Calculated properties

| crystal | symmetry | theory | remark | E_mix (ref. SnGeO4 and SnSiO4, both Immm) [meV/atom] |
|---|---|---|---|---|
| ordered Sn0.5Si0.25Ge0.25O2 | Immm, orthorhombic | MACE-MPA-0 (machine-learned potential) | doubtful: the cell and its end members may not have kept one structure | -10.62 |
| ordered Sn0.5Si0.375Ge0.125O2 | Imm2, orthorhombic | DFT-LDA | doubtful: it includes the strain energy of another functional's geometry | -5.909 |